DFT results

Formula, Symmetry, Case, Theory, Remark, Result
"SiF₂I₂ on Ni-terminated δ-Ni₂Si(100), indexed with b < a < c", -, -, optB88-vdW//rev-vdW-DF2, the same calculation in rev-vdW-DF2 missed its lab check, "E_ads (negative if bound) -1.47 eV; E_f (vs. HF(g), SiH₄(g), HI(g), H₂(g)) -5.37 eV"
aqueous cleavage of the Si-O bond of SiF2-O in the ring SiF2O(SiH2O)4 (a cluster model of SiO2) by HF with H3O⁺, -, "with 3 extra water molecules treated explicitly, 1 mol L⁻¹ preassembled etchant, via an associative pathway", PBE0-D3(BJ)/SMD//B3LYP-D4, this method missed its lab check; the change with temperature is unreliable, per-bond log10 TST rate (rate in s⁻¹) for 1 M preassociated etchant at T = 80 °C 2.9
In₄AsP₃, "P4̄3m, #215", "hydrogen on the phosphorus site, atomically ordered alloy", HSE06, -, (+2/0) CTL above the VBM 0.53 eV; (+2/0) CTL below the CBM 0.61 eV
amorphous In-Ga-Zn oxide (In:Ga:Zn = 4:1:1), -, "Ga atom (bonded to 4 O; 2.99 Å from the defect) at an O vacancy holding two H (charge 0; as two H on metals; the missing O was bonded to 2 In, 1 Ga and 1 Zn; nearest metals Ga at 2.0 Å, In at 2.4 Å, Zn at 2.4 Å, In at 2.5 Å and In at 3.2 Å)", r2SCAN, such values missed their lab check; a learned potential made the glass, quadrupole interaction constant C_Q of the ⁷¹Ga nucleus 14.4 MHz; η (EFG) 0.71
non-crystalline In-Zn oxide of metal composition In:Zn = 1:3, -, "Zn atom (bonded to 4 O; 3.32 Å from the defect) at an O vacancy (charge +2; the missing O was bonded to 1 In and 4 Zn; nearest metals Zn at 2.0 Å, Zn at 2.0 Å, In at 2.3 Å, Zn at 2.8 Å and Zn at 2.9 Å)", r2SCAN, such values missed their lab check; a learned potential made the glass, zinc-67 quadrupolar coupling C_Q -14.8 MHz; η (EFG) 0.87
low-density amorphous structure of InGaZnO₄ at 4.75 grams per cubic centimetre, -, "O atom (bonded to 1 In, 1 Ga and 1 Zn at 1.85 to 2.13 Å), sample 6, generated by quenching, no defect introduced", r2SCAN, "such values missed their lab check; a learned potential made the glass; the sign means little, as η is near 1", ¹⁷O QCC (C_Q) 5.13 MHz; η (EFG) 0.98
yttrium monosilicide, "Cmcm, #63", yttrium self-interstitial, r2SCAN + transition-state theory with r2SCAN vibrations, this method missed its lab check on diffusion in compounds, "log10 Dd ∥ a (defect diffusivity in cm²/s, T = 300 °C) -8.5"
polar orthorhombic (Pca21) ZrO2 with Sc on 6.25% of the cation sites and compensating vacancies on 1.56% of the O sites, -, "(111) film at -2% biaxial strain, one quasi-random Zr30Sc2O63 cell, uniform polarization reversal with oxygen crossing the cation planes, through Pbcm", HSE06 on r2SCAN+rVV10 geometries, -, calculated electronic band gap (at the transition state) 4.68 eV
monoclinic hafnium dioxide, "P2₁/c, #14", "gold on the hafnium site, charge -2, spin 1/2, about C1 symmetry, nucleus: O with 2 Hf at 1.98 to 2.10 Å and 1 Au at 2.06 Å, 2.06 Å from the atom with the most spin", r2SCAN on HSE06 geometries, in a test radical the isotropic part was over 25% off the all-electron value, ¹⁷O A_iso -62.3 MHz; A_dip(¹⁷O) (A∥ = A_iso + 2A_dip) -15.6 MHz
elemental silicon, -, "substitutional germanium paired with the silicon self-interstitial, charge +1, spin 1/2, about Cs symmetry, nucleus: Si with 3 Si at 2.37 to 2.39 Å and 1 Ge at 2.42 Å, 2.8 Å from the atom with the most spin", r2SCAN on HSE06 geometries, this charge is never the stable one, N↑ − N↓ in the atom's Voronoi cell 0.013 electrons
bare W(110) slab, -, "reaction [C2H5O]* + HfCp2Me2 → Me* + [C2H5O]Hf(C5H5)2Me (HfCp2Me2 = bis(cyclopentadienyl)dimethylhafnium) at a full inhibitor layer of ethanol (bound by EtOH → C2H5O* + ½ H2; 6.7 per nm²), at a gas pressure of 10 Pa, in a 1.48 nm² simulation cell", transition-state theory on rev-vdW-DF2//r2SCAN+rVV10, "not checked against measurements; a higher saddle may lie on the way; an inhibitor lifts off the surface, over an unknown barrier; from a constrained structure, not a true saddle; includes a rearrangement of the surface; the top may be a constrained point on the way into the layer; with estimated vibrations", "Arrhenius activation energy Ea with the adsorbed state as initial state, T = 250 °C 2.35 eV; decadic logarithm of the rate coefficient in s⁻¹ for reaction out of the adsorbed state at 250 °C -12.7; log kb (base 10, backward reaction, s⁻¹) at 250 °C -7.3; log10 of the reactive sticking coefficient at 250 °C -26.4"
an isolated pair of neutral O and P atoms, -, "lowest electronic state found, relative to the separate atoms", scalar-relativistic MP2, not checked against measurements, pair interaction energy at an interatomic distance of 0.35 Å 826.9 eV; pair interaction energy at an interatomic distance of 0.4 Å 585.2 eV; pair interaction energy at an interatomic distance of 0.45 Å 427.5 eV; pair interaction energy at an interatomic distance of 0.5 Å 321.8 eV; pair interaction energy at an interatomic distance of 0.6 Å 197.0 eV; pair interaction energy at an interatomic distance of 0.7 Å 122.9 eV
isolated system of one neutral magnesium atom and one neutral osmium atom, -, "zero of energy at infinitely separated atoms, lowest electronic state obtained", scalar-relativistic Hartree-Fock, not checked against measurements, pair interaction energy at an interatomic distance of 0.6 Å 730.7 eV; pair interaction energy at an interatomic distance of 0.7 Å 430.0 eV; pair interaction energy at an interatomic distance of 0.8 Å 267.6 eV
free-standing (011) slab of polar orthorhombic (Pca21) ZrO₂ with 8 cation layers, -, "polarization along the c axis, (1×2) surface cell, 1 O²⁻ added to the positive side and 1 removed from the negative side per 76 Å²", r2SCAN+rVV10, not checked against measurements, "polar displacement in the middle of the film as a fraction of the bulk value, along the bulk displacement direction 113 %; magnitude of the in-plane cation off-centering relative to the anions at the slab center 0.238 Å; polar displacement Δz (cation minus anion) in the central layers of the slab, toward the positive surface 0.224 Å"
the transition state of the gas-phase reaction CoCp(CO) + Si(NH2)4 → CoH(NHSi(NH2)3)Cp(CO), -, triplet path; second reactant: a molecular model of an amino group; surface modeled: silicon nitride, ωB97X-D3(BJ), -, H···N separation in the bond undergoing cleavage 1.75 Å; Mayer bond order of the breaking H–N bond 0.17; d(Co–H) of the forming bond 1.46 Å; Co–H Mayer bond order (forming bond) 0.68; d(Co–N) of the forming bond 1.88 Å; Co–N Mayer bond order (forming bond) 0.82
amorphous Si₃N₄ with 4.3 NH₂ and 4.3 NH per 100 Å² of surface, -, "reaction Ru(tmm)(CO)3 → Ru(tmm)(CO)2* + CO (Ru(tmm)(CO)3 = tricarbonyl(trimethylenemethane)ruthenium) at a full inhibitor layer of CF3COOH (bound by CF3COOH + NH2* → C2O2F3* + NH3; 3.4 per nm²), less one molecule per cell,, 1.16 nm² supercell", r2SCAN+rVV10, an unconfirmed saddle; one patch of a glass that a learned potential made; the slab has a lower form, net Bader charge of the reacting N atom at the TS -1.60 e; net Bader charge of the reacting Ru atom at the TS 0.84 e; net Bader charge of the reacting C atom at the TS 1.11 e